DFT results

When Hf-site Ti (Ti_Hf) in baddeleyite-type HfO2 (charge -2, spin 1, about C1 symmetry, nucleus: Hf with 7 O at 2.04 to 2.28 Å, 3.38 Å from the atom with the most spin) is calculated with DD-PBE0 on HSE06 geometries (remark: hardly checked against measurements for such a metal; the isotropic part lacks core polarization), the ¹⁷⁷Hf isotropic hyperfine parameter a_iso is 2.67 MHz and the axial part (A∥ − A_iso)/2 of the ¹⁷⁷Hf hyperfine tensor is -0.08 MHz.